rock-salt BaO in Fm-3m, interstitial Zn by a hydrogen-like model (on r²SCAN's band mass) (remark: a hydrogen-like estimate) => defect's donor level, below the conduction-band bottom 0.00 eV, defect's deepest level, from the nearer band edge 0.01 eV